Calculated properties

| Formula | System | Functional | Remark | Result |
|---|---|---|---|---|
| I-42d CdSnP2(110) with a P6/mmm TiB2(10-11) overlayer | - | r2SCAN+rVV10 with HSE06 band edges | this method failed a lab check: a barrier's change between two metals on one substrate | n-type SBH 0.16 eV; p-type SBH 1.04 eV |
| V2C/H-terminated diamond(111) contact | - | r2SCAN with HSE06 band edges | this method failed its lab check | n-type SBH 4.13 eV; p-type SBH 1.16 eV |
| H as an interstitial at the interface of Sc3Si5(11-20) on Si(001) | 1.12×10¹⁴ per cm² | HSE06 | an idealized interface; the same calculation in r2SCAN failed its lab check | electron SBH 0.15 eV; Schottky barrier height for holes 1.00 eV |
| P63/mmc AuSn(0001) on F-43m GaP(110) | - | r2SCAN+rVV10 with HSE06 band edges | this method failed a lab check: a barrier's change between two metals on one substrate | n-type SBH 1.59 eV; p-type SBH 0.62 eV |
| R3m MoS2(0001) with a Fm-3m NdS(100) overlayer | - | r2SCAN+rVV10 with HSE06 band edges | this method failed a lab check: a barrier's change between two metals on one substrate; 4f levels left out | n-type SBH 0.40 eV; p-type SBH 1.01 eV |
| I4/mmm Ba4As2O(110) with a Pnma PdGe(101) overlayer | - | r2SCAN+rVV10 with HSE06 band edges | this method failed a lab check: a barrier's change between two metals on one substrate | n-type SBH 0.77 eV; p-type SBH 0.37 eV |
| Pt2Sn3/SiGe(110) contact | - | r2SCAN with HSE06 band edges | this method failed its lab check | n-type SBH 0.85 eV; p-type SBH 0.18 eV |
| WNi4/β-Ga2O3(100) contact | - | r2SCAN with HSE06 band edges | this method failed its lab check | n-type SBH 0.39 eV; p-type SBH 3.80 eV |
| Dy/BeTe(110) contact | - | r2SCAN with HSE06 band edges | this method failed a lab check: a barrier's change between two contacts on one III–V crystal; this method failed a lab check: a barrier's change between two nitrides or other such compounds on Si or Ge; 4f levels left out | n-type SBH 0.36 eV; p-type SBH 2.04 eV |
| Ni2In on O-terminated diamond(111) | - | r2SCAN with HSE06 band edges | this method failed its lab check | n-type SBH 4.03 eV; p-type SBH 1.27 eV |
| Pnma NiGe(001) on R-3c Cr2O3(01-12) | - | r2SCAN+rVV10 with HSE06 band edges | this method failed a lab check: a barrier's change between two metals on one substrate | n-type SBH 2.49 eV; p-type SBH 2.05 eV |
| CuZn(110) on SiC(110) (zinc blende structure) | - | r2SCAN+rVV10 with HSE06 band edges | - | n-type SBH 0.67 eV |
| amorphous B2Ti2O7/AlGaAs2 stack | - | r2SCAN with hybrid band edges | a learned potential made the glass; this method failed its lab check | electron barrier height 0.359 eV; hole barrier height 4.077 eV |
| R-3c Ti2O3(01-12) on Pmc21 AlInN2(010) [wurtzite (10-10)] | - | r2SCAN+rVV10 with HSE06 band edges | this method failed a lab check: a barrier's change between two metals on one substrate | n-type SBH 0.12 eV; p-type SBH 2.40 eV |
| Pt3Sn(111)/corundum-type Al2O3(01−12) stack | - | r2SCAN+rVV10 with HSE06 band edges | - | n-type SBH 4.50 eV |
| Sn(100)/baddeleyite-type HfO2(111) stack | - | r2SCAN+rVV10 with HSE06 band edges | - | n-type SBH 1.63 eV |